Computed values

Formula, Case, Functional, P-F distance [Å], P-Cl distance (center to ligand) [Å], Cl-P-Cl angle [degrees], Cl-P-F angle [degrees]
gaseous PFCl2⁺, "doublet, cation of: dichlorofluorophosphine", ωB97X-D3(BJ), 1.526, 1.931, 114, 109